{"compound": "SrPbTi2O6", "space_group": "Fm-3m", "method": "RPBE", "remark": "doubtful: the cell and its end members may not have kept one structure", "energy of mixing from SrTiO3 and PbTiO3 in the Pm-3m structure [meV/atom]": -0.788}
{"compound": "BP", "space_group": "P63/mmc", "system": "free-standing 2D crystal, 1 layer", "method": "GGA-PBE", "calculated band gap [eV]": 0.94, "experiment": "bulk BP (zinc blende, F-43m): band gap 2.0 eV"}
{"compound": "NiSiAs", "space_group": "F-43m", "system": "(1 1 0) slab, 3.9 Å film", "method": "revPBE", "density of states within about 0.2 eV of the Fermi level [states/eV per atom]": 0.687}
{"compound": "ScTe", "space_group": "P63/mmc", "system": "neutral Te vacancy (site 2 of 2), 32-atom cell, Te-rich", "method": "GGA-PBE", "defect formation energy [eV]": 3.58}